First-principles data

Within DFT-HSE06, the (11-20) surface of HgAsP (R3m) (7.0 Å film) is found to have a valence band maximum below the vacuum level of 5.04 eV.
The (010) surface of CaMg3Zn (P21/m) (8.5 Å film) was studied in DFT-r2SCAN, where its specific surface energy equals 0.77 J m-2.
Within DFT-HSE06, the (010) surface of Ni3Sn2Sb2 (Cm) (10.1 Å film) is found to have a WF of 4.64 eV.
WIrO4 (Cmmm) was studied in DFT-PBEsol, where its unit cell dimension a equals 6.539 Å, its cell parameter along the b axis equals 6.684 Å and its unit-cell parameter c equals 3.018 Å.
Within DFT-PBEsol, neutral H_i in YPt3Ni2 (P6/mmm) (supercell of 36 atoms) is found to have an electronic DOS in a window of about ±0.4 eV centered on the Fermi energy of 0.847 states/eV per atom.
Within DFT-HSE06, Re_Ag in L12 Pt3Ag (substitution level 1/8) is found to have an electronic DOS in a window of about ±0.4 eV centered on the Fermi energy of 0.703 states/eV per atom.
The (1 0 0) face of NdRh2B2C (I4/mmm) (slab thickness = 3.8 Å) was studied in PBEsol+SOC, where its electronic DOS in a window of about ±0.2 eV centered on the Fermi energy equals 1.105 states/eV per atom, its largest single-site spin moment (m_max) equals 2.959 Bohr magnetons and its magnitude of the largest atomic orbital magnetic moment equals 2.110 Bohr magnetons.
Within DFT-HSE06, the (11-20) surface of Mn2ZnC (R-3m) (8.4 Å film) is found to have a magnetic moment of 1.50 μB per atom.
Neutral V_Pd (site 1 of 4) in LaY2Pd9 (P4/mmm) (24-atom cell, chemical potentials of the pure elements) was studied in r2SCAN+D3(BJ), where its ΔE_f equals 1.44 eV.
Y2AuSi2 (P4/mbm) was studied in DFT-PBEsol, where its enthalpy of formation equals -0.88 eV per atom.
Within DFT (LDA), neutral In_Ag (site 2 of 3) in AuAg5In2 (Pbam) (32-atom cell, chemical potentials of the pure elements) (remark: doubtful: it includes the strain energy of another functional's geometry) is found to have a ΔE_f of 0.04 eV.
Within DFT-HSE06, K_Sc (site 1 of 2) in Y3ScO6 (R-3) (substitution level 1/4) (remark: doubtful: it includes the strain energy of another functional's geometry) is found to have a substitutional energy of 12.91 eV.
The (11-20) face of Ga4AlP3As2 (R3m) (slab thickness = 7.8 Å) was studied in optB88-vdW, where its theoretical minimum direct band gap equals 1.618 eV.
Within rMS-RPBEl, a neutral Sb-on-Rh antisite (5-fold site) in Ba2Rh3PdSb4 (P-4m2) (30-atom cell, from the pure elements) (remark: doubtful: it includes the strain energy of another functional's geometry) is found to have a ΔE_f of 0.93 eV.
The (1 1 1) face of Ni (slab thickness = 18.0 Å) was studied in DFT-PBEsol, where its WF equals 5.21 eV. In experiments on it, the work function is 5.22 eV (fcc, single crystal, (111) face, thermionic emission).
Within DFT-PBEsol, Ga_Si (9-fold site) in BaRh6Si4 (P-6m2) (substitution level 1/12) is found to have an electronic DOS in a window of about ±0.4 eV centered on the Fermi energy of 0.399 states/eV per atom.
SrPdP (P213) was studied in DFT-PBEsol, where its electronic DOS in a window of about ±0.4 eV centered on the Fermi energy equals 0.384 states/eV per atom.
Within DFT-r2SCAN, Ga2Al6B8CN15 (P1) is found to have a unit cell dimension a of 5.657 Å, a cell parameter along the b axis of 5.767 Å and a unit-cell parameter c of 9.784 Å.
The (1 1 0) face of Zr4TiIn5 (P4/mmm) (slab thickness = 4.4 Å) was studied in DFT-HSE06, where its WF equals 3.92 eV.
Within DFT-PBEsol, La2CuSi (R3m) is found to have an electronic DOS in a window of about ±0.2 eV centered on the Fermi energy of 0.657 states/eV per atom, a Fermi velocity averaged over the Fermi surface of 3.843 10⁵ m/s, a modulus of rigidity (Hill average) of 31.97 GPa, a VRH Young's modulus of 79.98 GPa, an elastic constant C11 of 128.7 GPa and an elastic constant C12 of 35.15 GPa.
Within DFT-r2SCAN, Sb substituting for Se (next to 4 La and 1 Se) in LaSe2 (C2/m) (1 in 16) (remark: doubtful: the cells may differ in a second way, such as a distortion that only some of them made, so their differences needn't come from the stated change) is found to have an average bond length at the dopant site (5 nearest neighbors) of 3.110 Å.
The (0 1 0) face of Mg3S2Se (Cc) (slab thickness = 12.2 Å) was studied in DFT-HSE06, where its theoretical minimum direct band gap equals 4.053 eV.
InAl3P2SbAs (Cm) was studied in PET-MAD-S 1.6 (machine-learned potential), where its modulus of rigidity (Hill average) equals 34.37 GPa, its VRH Young's modulus equals 87.57 GPa, its highest phonon frequency at q = 0 for the cell used in the calculation equals 414.1 cm⁻¹, its InAl3P2As2–InAl3P2Sb2 mixing energy (Cm endmembers as reference) equals 0.340 meV/atom, its Poisson's ratio (Hill) equals 0.274 and its hardness (Vickers, empirical estimate) equals 5.190 GPa.
Al_Pt in RuPt (P4/nmm) (substitution level 1/16) was studied in r2SCAN+rVV10, where its electronic DOS in a window of about ±0.4 eV centered on the Fermi energy equals 0.847 states/eV per atom.